DFT results

rev-vdW-DF2 gives tin-site zinc in CaPtSn intermetallic [No. 157] (1/9 substitution) a density of states within about 0.4 eV of the Fermi level of 0.474 states/eV per atom.
DFT-r2SCAN predicts that lutetium scandium aluminum nitride (Lu5ScAl2N) [No. 107] has a density of states within about 0.4 eV of the Fermi level of 0.743 states/eV per atom, a shear modulus (Hill average) of 51.45 GPa, a Young's modulus (Hill average) of 125.7 GPa, an energy of mixing from Sc6Al2N and Lu6Al2N in the Fm-3m structure of 4.055 meV/atom, a Poisson's ratio (Hill average) of 0.222 and a longitudinal speed of sound in a polycrystal of 4.137 km/s.
DFT-r2SCAN predicts that sulfur-site arsenic (next to 1 Mo and 2 Nb) in a sheet of NbMoS2Se2 (1/12 substitution) has a density of states within about 0.4 eV of the Fermi level of 0.488 states/eV per atom.
DFT-PBEsol gives a neutral molybdenum-on-tungsten antisite in NbWMo2 intermetallic [No. 225] (cell size N_atoms = 32) a density of states within about 0.4 eV of the Fermi level of 0.500 states/eV per atom.
DFT-PBEsol gives zirconium tungsten carbide (Zr3W3C5) [No. 8] a density of states within about 0.4 eV of the Fermi level of 0.366 states/eV per atom.
OFR2 gives D022 NbAl3 a density of states within about 0.4 eV of the Fermi level of 0.168 states/eV per atom.
DFT-PBEsol predicts that silicon-site germanium in lanthanum zinc silicide (LaZnSi) [No. 194] (1/12 substitution) has a density of states within about 0.4 eV of the Fermi level of 0.638 states/eV per atom.
DFT-PBEsol predicts that Ni5S5O3 [No. 8] has a density of states within about 0.4 eV of the Fermi level of 0.603 states/eV per atom.
AM05 predicts that Ga substituting for Sn (site 2 of 4) in Sn4Si3Ge5 [Cm] (6.25% Ga) has a density of states within about 0.4 eV of the Fermi level of 0.110 states/eV per atom.
DFT-r2SCAN predicts that a neutral aluminum-on-nickel antisite in MgPtNiAl intermetallic [No. 216] (cell size N_atoms = 32) has a density of states within about 0.4 eV of the Fermi level of 0.423 states/eV per atom.
DFT-r2SCAN predicts that a neutral As-on-P antisite in La2Pd2PAsO2 [P4mm] (32-atom cell) has a density of states within about 0.4 eV of the Fermi level of 0.381 states/eV per atom.
DFT-r2SCAN predicts that neutral interstitial oxygen in platinum titanium niobium sulfide (PtTiNb2S8) [No. 156] (cell size N_atoms = 36) has a density of states within about 0.4 eV of the Fermi level of 0.355 states/eV per atom.
DFT-PBEsol gives silicon-site lead in Sc3SiC [No. 221] (1/8 substitution) a density of states within about 0.4 eV of the Fermi level of 0.420 states/eV per atom.
DFT-HSE06 gives indium-site cadmium (next to 4 In and 2 Se) in indium selenide (In2Se) [No. 12] (1/16 substitution) a density of states within about 0.4 eV of the Fermi level of 0.154 states/eV per atom.
DFT-PBEsol gives Cd substituting for Al (12-fold site) in YRhAl5 [P4/mmm] (10% Cd) a density of states within about 0.4 eV of the Fermi level of 0.288 states/eV per atom.
rVV10 gives a neutral vacancy on the tungsten sublattice (site 3 of 3) in TaW3Se7Te [No. 156] (cell size N_atoms = 48) a density of states within about 0.4 eV of the Fermi level of 0.470 states/eV per atom.